Simulation summary

| Compound | Symmetry | Method | Remark | Highest optical phonon frequency at Γ [cm⁻¹] |
|---|---|---|---|---|
| Fe2Co3Pt3 | R-3m | SevenNet-0 (machine-learned potential) | without LO-TO splitting | 237 |